According to WC, Zr2CrB2 in P4/mbm (spins ferromagnetic) has a computed band gap E_g of 0.00 eV. According to PBE+D3(BJ), TaWS3Se in P3m1 (under biaxial strain of +1% in the (0001) plane) has a unit-cell parameter a of 3.288 Å, a c-axis lattice parameter of 12.20 Å, a ρ_calc of 7.852 g/cm^3, an average nearest-neighbor distance ⟨d_NN⟩ of 2.465 Å, a shortest Ta–neighbor distance in the first coordination shell of 2.448 Å and a longest Ta–X distance (X = first-shell neighbor) of 2.582 Å. According to PET-OMat-S (machine-learned potential), rock-salt HfC in Fm-3m (under biaxial strain of -2.4% in the (001) plane) has an energy relative to the unstrained structure of 26.82 meV/atom and an average in-plane normal stress (+ tensile, − compressive) of -15.29 GPa. At the GLLB-SC level, KO3Br in R3m (-1% biaxial strain in the (0001) plane) shows a reciprocal of the direction-averaged inverse hole effective mass of 1.556 m0.